First-principles data

Measurements on TiO2 (rutile, P42/mnm) find an electron affinity of 3.9 eV (approximate). We ran WC on the (100) rutile TiO<sub>2</sub> surface in P4<sub>2</sub>/mnm (film 9.2 angstroms in thickness) and found that its electron affinity χ is 5.27 eV.

We ran HSE06@PBE on the (11-20) surface of Zn2SSe in P3m1 (7.8 Å film) and found that its electron affinity χ is 3.22 eV.